First-principles data

At the DFT-r2SCAN level, an O atom (bonded to 3 In and 1 Ga; 3.80 Å from the defect) at interstitial H (charge +1; as a hydroxyl; nearest metals Zn at 2.4 Å, Ga at 2.5 Å, Ga at 2.5 Å, In at 2.6 Å and In at 3.0 Å) in underdense amorphous InGaZnO4 of density 5.53 g/cm³ (remark: such values missed their lab check; a learned potential made the glass) shows a ¹⁷O quadrupolar coupling constant C_Q of 2.75 MHz and a quadrupolar asymmetry of 0.77.